Simulation summary

According to PBE+D3(BJ), AlB₂P₃ (P6̄m2, hexagonal) has a volume of 15 Å³ per atom.